DFT results

## methylated amorphous SiO2 (a model of SiOCH), with 2.8 Si-CH3 and 1.4 OH per nm², reaction O-H* + Ru(PhEt)(Et-chd) → O-Ru(PhEt)(Et-chd·H)* (Ru(PhEt)(Et-chd) = (1-ethyl-1,4-cyclohexadiene)(ethylbenzene)ruthenium), 1.45 nm² cell
HSE06-D3(BJ)//r2SCAN+rVV10 results
remark: r2SCAN+rVV10 missed its lab check on barriers; a lower path may exist; one patch of a glass that a learned potential made; the slab may have a lower form
activation barrier (from the adsorbed state): 1.45 eV
transition-state energy (relative to the separated reactants): 0.44 eV

## otherwise H-covered Si(001)-2×1 with unrebonded SB steps, reaction SiCl4(g) → SiCl3* + Cl* (dissociative adsorption) at two neighbouring atoms of a step's edge (bare Si and bare Si), 4.73 nm² cell
r2SCAN+rVV10 results
remark: this method missed its lab check on barriers; a spin crossing wasn't calculated
activation barrier (from the adsorbed state): 0.96 eV
transition-state energy (relative to the separated reactants): 0.59 eV
reverse barrier: 2.75 eV
overall barrier (largest rise from any state to a later one): 0.96 eV